First-principles data

DD-RSH-CAM gives a Pd substitutional on Ga in luzonite AlGa$_{3}$As$_{4}$ in P$\bar{4}$3m, no. 215 (an ordered alloy) (remark: less sure for a partly filled d or f shell) an E(+/0) - E$_{VBM}$ of 0.26 eV, an E$_{CBM}$ - E(+/0) of 1.63 eV, an E(0/−) - E$_{VBM}$ of 0.66 eV, an E$_{CBM}$ - E(0/−) of 1.23 eV, an E(−/2−) - E$_{VBM}$ of 1.20 eV and an E$_{CBM}$ - E(−/2−) of 0.69 eV.
transition-state theory with Eckart tunneling on r2SCAN-D4//ωB97X-D3(BJ) predicts that the gas-phase protolysis W((CH3)3CN)2(N(CH3)2)2 + N2H4 → W((CH3)3CN)2(N(CH3)2)(NH2NH) + HN(CH3)2 (remark: the same calculation in ωB97M-V missed its lab check on rates) has a log10(k$_{∞}$/cm³ molecule⁻¹ s⁻¹) at 100 °C of -19.8, a log10(k$_{∞}$/cm³ molecule⁻¹ s⁻¹) at 200 °C of -19.0, a log10(k$_{∞}$/cm³ molecule⁻¹ s⁻¹) at 300 °C of -18.3 and a log10(k$_{∞}$/cm³ molecule⁻¹ s⁻¹) at 400 °C of -17.9.
TASK gives the V_SiH_3 complex near the SiO$_{2}$/Si(001) interface (model 2) (2.7 Å into the Si from interface 1) (remark: one site in one model; includes a wider rearrangement of the stack; the same calculation in HSE06 missed its lab check) a (+1/0) charge transition level above the Si VBM of 0.04 eV.
HSE06 predicts that a Si substitutional on Ga neighboring a Si substitutional on Ga in zincblende GaP (charge +1, spin 1/2, about C2v symmetry, nucleus: Ga with 4 P at 2.35 to 2.39 Å, 3.78 Å from the atom with the most spin, mean of 4 alike) has a spin density integrated over the atom's Voronoi cell of 0.003 electrons, a p contribution to the site's PAW-sphere spin magnetisation of -0.001 electrons and a d contribution to the site's PAW-sphere spin magnetisation of 0.001 electrons.
ωB97M-V/SMD//B3LYP-D4 gives the aqueous reaction of the OH⁻ ion with ZrF$_{3}$–OSi(OH)$_{3}$ (a molecular model of zirconium silicate) to cleave the Zr–O linkage (3 further explicit waters, etchant at 1 mol/L, hydrolysis) (remark: this method missed its lab check; the metal has fewer neighbors than in many solids, so may react far more easily than its film; the metal may hold too few waters; ωB97M-V's barriers on metals are below measured ones; forms with a further bridge, which can be much lower, were left out) a gas-phase electronic energy component of the Gibbs free energy of activation at 25 °C of 16.6 kJ mol⁻¹, a solvation contribution to the Gibbs free energy of activation (implicit solvent, 25 °C) of 38.2 kJ mol⁻¹, a zero-point correction to the Gibbs free energy barrier at 25 °C of -6.6 kJ mol⁻¹, a thermal enthalpy term in the activation free energy at 25 °C of 0.5 kJ mol⁻¹ and a contribution of the entropy of activation to ΔG‡ at 25 °C (−TΔS‡) of -2.3 kJ mol⁻¹.
r2SCAN with half a core hole gives an O atom (of a hydroxyl; neighbours Ga at 1.90 Å (which has 4 O), Ga at 1.95 Å (5 O); H at 1.002 Å; 1.0 Å from the defect) at interstitial H (charge +1; as a hydroxyl; nearest metals Ga at 2.2 Å, Ga at 2.4 Å, Ga at 2.5 Å, In at 2.9 Å and Ga at 3.3 Å) in non-crystalline In-Ga oxide of metal composition In:Ga = 1:2 (1 eV broadening, energy scale calibrated to ZnO's measured peak) (remark: such values missed their lab check; a learned potential made the glass) an O K-edge absorption onset at a cross section of 0.25 Mb of 533.81 eV, a spectral centroid E$_{c}$ of the oxygen K-edge absorption in the range 528 to 548 eV of 540.63 eV, an oxygen K-edge absorption peak energy (1st of 2 peaks) of 537.9 eV and an O K-edge photoabsorption peak location (no. 2 of 2) of 540.8 eV.
DD-RSH-CAM predicts that a Na substitutional on Ga in AlGa$_{7}$As$_{8}$ in F$\bar{4}$3m, no. 216 (an ordered alloy, on the 24g site with 4 As neighbours at a mean 2.46 Å) has a nearest-neighbor Na-As distance (charge state 0) of 2.68 Å, an off-center distance of the Na dopant, charge state 0 of 0.56 Å, a nearest-neighbor Na-As distance (charge state -1) of 2.63 Å and an off-center distance of the Na dopant, charge state -1 of 0.46 Å.
rev-vdW-DF2 predicts that the inward O diffusion step at the TiSi(210) surface terminated by Si and Ti (axes b < c < a, 1.0 O atoms/nm², from its most stable site up to 2.15 Å deep to that 2.15 to 4.3 Å deep) (remark: not checked against measurements; a host atom moved far off its site) has an overall energy barrier without zero-point correction of 1.23 eV, a ΔE$_{ZPE}$ (transition state minus initial state) of -0.01 eV and a preexponential factor A at 300 °C of 5.4e+12 s⁻¹.
rev-vdW-DF2 gives the decomposition of surface-bound CH$_{3}$CH(CH$_{3}$)OH to surface-bound CH$_{3}$C(CH$_{3}$)OH and H on Mo(110) with 1.7 coadsorbed C$_{6}$H$_{6}$ per nm² (1.75 nm² cell) a d$_{TS}$(C-H), breaking bond of 1.53 Å, an absolute value of the transition-state imaginary frequency, frozen slab of 1061 1/cm, a net Bader charge on the adsorbate in the activated complex of -0.45 e and a ZPE correction to the forward barrier of -0.20 eV.
binary-encounter-Bethe (BEB) theory on G0W0 levels//ωB97X-D3(BJ) gives gaseous CdH2 (name: cadmium dihydride) (remark: not checked against measurements) an incident electron energy at maximum ionization cross section of 76 eV.
ωB97M-V//ωB97X-D3(BJ) predicts that the reactant complex for gas-phase abstraction from AlH(CH$_{3}$)$_{2}$ by atomic oxygen to give AlH(CH$_{2}$)(CH$_{3}$) and OH (triplet) (remark: not checked against measurements) has a H(298 K) − ΣH(free reactants, 298 K) of -156.2 kJ mol⁻¹.
B2GP-PLYP-D3(BJ)//ωB97X-D3(BJ) gives the gas-phase dissociation Sc(NMe2)3 → Sc(NMe2)2 + NMe2 (remark: not checked against measurements) a dissociation energy at 0 K of 3.79 eV.
r2SCAN+rVV10 predicts that antipolar orthorhombic (Pbca) ZrO2 with Ga on 6.25% of the cation sites and compensating vacancies on 1.56% of the O sites (clamped to the polar phase's (001) plane at +3% biaxial strain, in its own lowest orientation, one quasi-random Zr30Ga2O63 cell) has a volume per cation of 34.52 Å^3 and an in-plane film stress, averaged over the two in-plane directions (tensile > 0) of 10.4 GPa.
harmonic transition-state theory on optB88-vdW//rev-vdW-DF2 predicts that cleavage of MoO$_{2}$Cl$_{2}$* into MoO$_{2}$Cl* + Cl* on a tetragonal MoSi$_{2}$(112) slab terminated by Si and pre-covered by 6.5 CH$_{3}$ per nm² (1.24 nm² cell) (remark: the same calculation in rev-vdW-DF2 missed its lab check on clean surfaces' barriers; the surface itself rearranges; the layer rearranges into a higher form than its reference, and a lower one may exist; it may split as it lands; the layer has a lower arrangement that the search missed; may include a further rebuilding of the surface; may be too fast, as any rise to the separated fragments isn't counted) has a decadic logarithm of the forward rate coefficient in s⁻¹ at 200 °C of 11.2, a decadic logarithm of the forward rate coefficient in s⁻¹ at 300 °C of 11.4 and a decadic logarithm of the forward rate coefficient in s⁻¹ at 400 °C of 11.6.
HSE06 on r2SCAN geometries predicts that an O atom (bonded to 1 In and 2 Ga; 2.59 Å from the defect) at an O vacancy with one H 3.9 Å away (charge -1; as H on metal; the missing O was bonded to 2 Ga and 1 Zn; the metals nearest to the vacant site are Ga at 1.3 Å, Ga at 2.1 Å, In at 2.1 Å, Ga at 3.3 Å and Ga at 3.4 Å) in amorphous In-Ga-Zn-O (In:Ga:Zn = 1:2:1) (remark: such values missed their lab check; a learned potential made the glass; metals trap two of the electrons, and in HSE06 such forms are almost never as stable as charge +1) has an electric quadrupole coupling constant C_Q of the O-17 nucleus of 5.60 MHz.
r2SCAN+rVV10 gives the ligand transfer F* + HBr → Br* + HF, which hands Br to a top Hf atom (originally bonded to 6 F) on amorphous HfF$_{4}$ model (1.39 nm² cell) (remark: one site of one small amorphous model) a r(Br-Hf) at the TS, bond formed of 2.80 Å, a r(H-F) at the TS, bond formed of 1.42 Å, a H-Br separation at the saddle point (bond broken in the reaction) of 1.53 Å, a F-Hf separation at the saddle point (bond broken in the reaction) of 2.00 Å and an ω$_{imag}$ at the TS, lower bound on its absolute value of 307 1/cm.
RPBE predicts that a single Ti adatom at a close-packed step on the Ag(100) surface (remark: the adatom is metastable, as it's lower once it enters or rearranges the surface) has an E(step foot) − E(terrace) of -0.400 eV.
PBE0-D3(BJ) on r2SCAN+rVV10 geometries predicts that the reaction Ta-N + HCl → Ta-Cl + H-N of one molecule with one Ta-N bond in amorphous-phase Ta$_{3}$N$_{5}$ (at one 2 Å bond picked for a low transition state, with the attacked Ta bonded to 5 N, and the leaving N to 3 Ta at angles of 113° and 137° to the bond) (remark: a learned potential made the glass; the molecule splits at another bond first; the attacked bond doesn't fully break) has a calculated E$_{g}$ (supercell, Γ, product state) of 3.04 eV.
PBEsol on HSE06 geometries predicts that a Zn substitutional on Ga neighboring a Si substitutional on As in ZB GaAs (charge -1, spin 1/2, about C3v symmetry, nucleus: Si with 3 Ga at 2.38 Å and 1 Zn at 2.55 Å, part of the defect and with the most spin) has a spin density integrated over the atom's Voronoi cell of 0.265 electrons.
r2SCAN on HSE06 geometries predicts that a Zr substitutional on Al neighboring a Ge substitutional on Al in 2H-AlN (charge -1, spin 1/2, about Cs symmetry, nucleus: Al with 4 N at 1.85 to 1.90 Å, 3.34 Å from the atom with the most spin, mean of 2 alike) has an e²qQ/h of ²⁷Al of -2.29 MHz and a spin density integrated over the atom's Voronoi cell of 0.007 electrons.
HISS gives a Tc substitutional on Mg in MgO in Fm$\bar{3}$m, no. 225 (net spin 2 μB at charge +1 and 1 μB at charge 0) (remark: such values missed their lab check) a structural relaxation energy of the q = +1 state from the atomic positions of the q = 0 state of 1.27 eV, a Huang-Rhys parameter for charge state +1, from the relaxed geometry of charge state 0 of 15, an effective vibrational quantum ħΩ at charge +1 along the generalized coordinate Q between charge states +1 and 0 of 80 meV, a structural relaxation energy of the q = 0 state from the atomic positions of the q = +1 state of 1.28 eV, a Huang-Rhys parameter for charge state 0, from the relaxed geometry of charge state +1 of 16 and an effective vibrational quantum ħΩ at charge 0 along the generalized coordinate Q between charge states +1 and 0 of 79 meV.
harmonic transition-state theory on RPBE//rev-vdW-DF2 gives the reaction Si2Cl6* → SiCl2SiCl3* + Cl* on Si-terminated PtSi(011) (axes b < a < c) precovered with 3.8 CH2CHCH2 per nm² (1.58 nm² cell) (remark: the barrier may be too high, as the path starts above the reactants' lowest state; the barrier may be too low, as DFT didn't follow the whole path; may be too fast, as any rise to the separated fragments isn't counted; the reactant is unbound in this method, so this means little) a decadic logarithm of the forward rate coefficient in s⁻¹ at 200 °C of 1.1, a decadic logarithm of the forward rate coefficient in s⁻¹ at 300 °C of 3.2 and a decadic logarithm of the forward rate coefficient in s⁻¹ at 400 °C of 4.7.
r²SCAN gives Pt at the Σ7 (21-30)[0001] symmetric tilt grain boundary in hcp Ru (one solute atom per 0.61 nm²) (remark: not checked against measurements; the host has moments that may be an artifact) a free-surface segregation energy, ΔE$_{seg}$^FS, relative to substitutional solute in bulk Ru, with the solute where cleavage leaves it (negative = segregation favored) of -0.68 eV.
r2SCAN+rVV10 gives a short-circuited W(110)/Hf$_{0.5}$Zr$_{0.5}$O$_{2}$(001)/W(110) capacitor with a polar Pca2_1 film (8 cation planes thick, ordered alloy, bcc W strained to fit the film, abrupt single-domain model, polarization counted from cubic fluorite, polarized from bottom to top, with one added O atom in the bottom electrode, one per 79 Å², neutral cell, planes counted from the interface that the polarization points away from) (remark: not checked against measurements; the added atom left the layer that it was put in) a mean net Bader charge on the cations of cation layer 7 of 2.66 e and a mean net Bader charge on the cations of cation layer 8 of 2.28 e.
HSE06 gives silicon interstitial close to the SiO$_{2}$/Si$_{3}$N$_{4}$ interface (1.8 Å into the amorphous SiO2 from interface 1, bonded to 1 N + 2 O + 1 Si at charge +2, bonded to 2 O + 2 Si at charge 0) (remark: one site in one model; includes a wider rearrangement of the stack; the defect moves or rebonds away from this site; not converged with the cell's size; this method missed its lab check) an effective U for charge state +1 of -0.62 eV.
TASK on r2SCAN geometries predicts that InGaZnO$_{4}$ (R3m) doped with tantalum to 7.7×10²⁰ atoms/cm³ (6.25% of the zinc sites) (crystal with Ga and Zn in separate layers, periodic array of neutral dopants, at the undoped r2SCAN lattice, site symmetry m, no spin-orbit coupling) (remark: the same calculation in HSE06 missed its lab check) has a Burstein–Moss shift of the undoped host at the same electron concentration in the rigid-band approximation of 1.667 eV, an optical effective mass of the undoped host in the rigid-band approximation at the same electron concentration of 0.609 m_0 and an unscreened plasma energy E$_{p}$ for an equal density of conduction electrons in the frozen band structure of the undoped crystal of 2.28 eV.
RPBE-D3//r2SCAN+rVV10 predicts that GeH$_{4}$ adsorbate on bixbyite In$_{2}$O$_{3}$(111) bearing 3.4 bridging F per nm² from fluorination (coverage 0.56 per nm², intact) (remark: not checked against measurements; at best metastable, as a reacted form is lower in r2SCAN+rVV10) has a binding energy to the surface (negative if bound) of -0.32 eV.
r²SCAN gives an In atom (bonded to 5 O; to 6 O without the defect; 3.64 Å from the defect) at an O vacancy (charge 0; the missing O was bonded to 1 In and 2 Zn; nearest metals Zn at 1.7 Å, In at 1.8 Å, Zn at 2.4 Å, In at 3.5 Å and In at 3.5 Å) in non-crystalline In-Zn oxide of metal composition In:Zn = 2:1 (remark: not checked against measurements; a learned potential made the glass; includes a lasting rearrangement of the glass; with the core hole its sign may differ) an initial-state indium 1s core-electron binding energy minus its mean value in the film without defects of 0.46 eV and an initial-state ΔBE(In 1s) vs. the same atom without the defect of 0.12 eV.
r2SCAN molecular dynamics gives one impact of a neutral 25 eV Ar atom on β-Si3N4(0001) with 6.0 OH and 6.0 NH per nm² (incident along the normal, on a line that passes 1.51 Å from H 1.1 Å above the top and 0.44 Å from H 0.5 Å above the top, slab at 0 K) (remark: one trajectory, not a mean) an Ar projectile depth at deepest penetration (from the topmost host atom, positive downward) of -0.06 Å, a minimum projectile–H distance along the trajectory of 1.60 Å, a minimum projectile–N distance along the trajectory of 1.77 Å, a minimum projectile–O distance along the trajectory of 2.42 Å, a minimum projectile–Si distance along the trajectory of 2.43 Å and an energy of the most energetic Si recoil in the target of 1.33 eV.
r2SCAN+rVV10 gives the etch step (*Ge)SiCl3 + HCl(g) → *GeH + SiCl4(g) (HCl breaking the last Si-Ge back bond) on (111)-oriented germanium in which every top surface atom carries one H atom (1.25 nm² cell) a Ge–H distance of the newly created bond at the product geometry of 1.54 Å.
HISS gives a Ru substitutional on Ti in rutile (TiO$_{2}$) (net spin 3 μB at charge +1 and 2 μB at charge 0, in a metastable form at charge +1) (remark: depends on the cell's size; from an extrapolated curve; such barriers missed their lab check, and real ones can be far lower) a height of the crossing point above the initial-state minimum in the configuration coordinate diagram, electron capture at q = +1 of 0.55 eV.
RPBE//rev-vdW-DF2 gives the reaction MoCl4* + Si* → MoCl3* + SiCl* on Si-terminated Mo5Si3(110) (remark: a bond is so stretched that an adsorbate may be little more than its pieces; the barrier may be far too high, as the path may not begin at the reactant's lowest pose; the path may not begin at the reactant's pose) an E$_{a}$ relative to separately adsorbed reactants of 0.74 eV.